DFT results

SG4 gives rhombohedral CdHgSTe [R3m] (+2% biaxial strain in the (0001) plane) an elastic strain energy of 5.064 meV/atom and a mean in-plane normal stress in the tension-positive convention of 1.411 GPa.

MACE-MPA-0+D3(BJ) (machine-learned potential) predicts that α-cristobalite germanium(IV) oxide (+2.4% biaxial strain in the (100) plane, other dimensions held) has an elastic strain energy of 2.892 meV/atom and a mean in-plane normal stress in the tension-positive convention of 1.212 GPa.

SevenNet-l3i5 (machine-learned potential) gives Ni2CuSn [Fm-3m] (-0.75% uniaxial strain along [001]) an elastic strain energy of -0.046 meV/atom and a stress along the uniaxial loading direction (positive for tension) of 0.140 GPa.

HSE06 predicts that tetragonal GeHf<sub>2</sub> [I4/mcm] (+3% uniaxial strain along [110]) (remark: doubtful) has an elastic strain energy of 11.03 meV/atom.

r²SCAN predicts that LiCdInSe3 [Cm] (+3% biaxial strain in the (010) plane) has an elastic strain energy of 9.894 meV/atom and a mean in-plane normal stress in the tension-positive convention of 1.903 GPa.

PBEsol gives orthorhombic Ge<sub>3</sub>SeTe<sub>2</sub> [Pmmn] (+2.4% uniaxial strain along [100], other dimensions held) an elastic strain energy of 4.497 meV/atom and a stress along the uniaxial loading direction (positive for tension) of 2.567 GPa.

MEAM (force field) predicts that CSi4 [Imm2] (+1.5% biaxial strain in the (001) plane) has an elastic strain energy of 4.334 meV/atom and a mean in-plane normal stress in the tension-positive convention of 2.846 GPa.

SevenNet-0 (machine-learned potential) gives tetragonal Ni<sub>2</sub>NpSi<sub>2</sub> [I4/mmm] (+2.25% biaxial strain in the (110) plane, other dimensions held) an elastic strain energy of 11.90 meV/atom and a mean in-plane normal stress in the tension-positive convention of 5.575 GPa.

PET-OMat-S (machine-learned potential) predicts that tetragonal Mn<sub>2</sub>Pd<sub>9</sub>Zr [P4/mmm] (+2.4% uniaxial strain along [100]) has an elastic strain energy of 2.705 meV/atom and a stress along the uniaxial loading direction (positive for tension) of 2.446 GPa.

MACE-MPA-0+D3(BJ) (machine-learned potential) predicts that tetragonal As<sub>4</sub>HgMgPb<sub>2</sub> [I-4] (+1% biaxial strain in the (001) plane, other dimensions held) has an elastic strain energy of 1.812 meV/atom and a mean in-plane normal stress in the tension-positive convention of 0.963 GPa.

r²SCAN gives hexagonal tungsten silicide [P6<sub>2</sub>22] (+0.8% uniaxial strain along [1-100]) an elastic strain energy of 1.038 meV/atom and a stress along the uniaxial loading direction (positive for tension) of 3.134 GPa.

MACE-MPA-0 (machine-learned potential) predicts that triclinic CrPt<sub>4</sub> [P-1] (-3.6% biaxial strain in the (100) plane) has an elastic strain energy of 41.21 meV/atom and a mean in-plane normal stress in the tension-positive convention of -12.52 GPa.